First-principles data

rVV10 gives C3H5AuClN (P21/m) (at 4 GPa) (remark: doubtful: the cell isn't fully relaxed) a CBM effective mass of 1.78 m_e.